Calculated properties

Formula	Space group	Case	Method	Result
Cs₂PbMgBr₆	P4/mmm, No. 123	-	GGA-PBEsol	theoretical E_gap 1.8 eV
HfSiC₂	P6₃mc, No. 186	(101̄0)-plane biaxial strain: +1%	r2SCAN meta-GGA	mean atomic volume 13 Å3/atom